First-principles data

the elementary step Mo(CO)4* + * → Mo(CO)3* + CO* on Si-terminated Mo5Si3(110) was studied in RPBE//rev-vdW-DF2 (remark: this method puts whole depositions too far uphill), where its ΔE_r (each adsorbed species calculated separately) equals -0.64 eV. The etch step (*Si)2(*SiH)SiH + NF2(g) → (*Si)2(*SiH)Si• + NHF2(g) (NF2• taking H) on Si(100)-(2×1):H with one H per dimer atom (cell area 1.18 nm²) was studied in transition-state theory on HSE06-D3(BJ)//r2SCAN+rVV10 with a CCSD(T) cluster correction (remark: this method missed its lab check on barriers; semilocal DFT tends to lower or remove radicals' barriers), where its decadic logarithm of the barrier-crossing frequency per vacant site in s⁻¹ from the gas at 1 Torr and 25 °C equals -7.7, its decadic logarithm of the barrier-crossing frequency per vacant site in s⁻¹ from the gas at 1 Torr and 250 °C equals -3.3, its decadic logarithm of the barrier-crossing frequency per vacant site in s⁻¹ from the gas at 1 Torr and 600 °C equals -0.7 and its log base 10 of the per-second reaction rate constant of the adsorbed species at 25 °C equals 0.9. F occupying the oxygen site in amorphous 2:1:2 In-Ga-Zn oxide was studied in HSE06 (relaxed in HSE06) (remark: a learned potential made the glass; not checked against measurements; some sites trap no further electrons; some of its traps are shallow in r2SCAN, and may ionise in a larger cell), where its standard deviation among sites of the thermodynamic charge transition level (+1/-1) equals 0.29 eV. A N_C-H_i pair in β-SiC (most stable configuration of each charge state) was studied in DFT (r2SCAN) (remark: the pair may not be bound; not checked against measurements), where its relaxation volume ΔV_rel of the +2 charge state, Fermi energy at the valence band edge equals -0.2 Å3, its V_rel (q = +2, E_F = CBM) equals -1.1 Å3, its biaxial strain coefficient of the defect formation energy ((001) plane, tensile positive), lowest value over all orientations, charge state +2, Fermi energy at the valence-band edge equals -22 meV/%, its maximum dE_f/dε over defect orientations for biaxial tensile strain in the (001) plane, q = +2, E_F at the VBM equals 16 meV/%, its strain sensitivity of the defect formation energy under [110] uniaxial tensile stress, signed minimum over orientations (q = +2, Fermi level at VBM) equals -32 meV/% and its formation energy change per unit tensile strain under [110] uniaxial stress, highest value over orientations, q = +2, E_F at the valence band maximum equals 24 meV/%. gaseous AsClBr2⁻ (doublet, anion of: dibromochloroarsine) was studied in ωB97X-D3(BJ), where its Hirshfeld charge of the arsenic atom equals 0.14 e, its Hirshfeld charge of the chlorine atom equals -0.20 e, its Hirshfeld partial charge on each bromine atom equals -0.47 e, its Hirshfeld spin population on the As atom equals 0.79, its Hirshfeld spin population on the Cl atom equals 0.09 and its per-atom Br Hirshfeld spin population equals 0.06. Within r2SCAN+rVV10, vacancy-compensated Sc-doped Pca2₁ ZrO2, Sc on 6.25% of cation sites and vacancies on 1.56% of O sites ((111)-oriented film at 0% biaxial strain, single Zr30Sc2O63 special quasirandom structure) is found to have a mean atomic charge of Sc from Bader analysis of 2.12 e, a mean atomic charge of Zr from Bader analysis of 2.69 e and a mean atomic charge of O from Bader analysis of -1.35 e. H3O⁺-assisted cleavage of the Si–N bond by HF in water for the Si(OH)3-NHBH2 cluster model of SiBN (associative route in 1 M pre-associated etchant with 3 extra explicit solvent waters) was studied in PBE0-D3(BJ)/SMD//B3LYP-D4 (remark: this method missed its lab check; the change with temperature is unreliable; ωB97M-V's Si-N barriers are far below those from measured etch rates), where its log₁₀(k_TST/s⁻¹) per bond (80 °C, [preassociated etchant] = 1 M) equals 1.7. Within rev-vdW-DF2, Ru(CH2CHCH2)2(cod) adsorbed on Ru(0001) (cod: 1,5-cyclooctadiene) (remark: this method missed its lab check) is found to have a chemisorption or physisorption energy (negative if bound) of -1.47 eV and a formation energy referenced to solid Ru and gas-phase CH4 and H2 of 13.13 eV.